HSE06 hybrid DFT run on Ag₂BeGeS₄ (#82) finished: computed VBM–CBM gap = 2.7 eV
HSE06+D3 run on RbInTe2 (I4/mcm) finished: computed VBM–CBM gap = 1.8 eV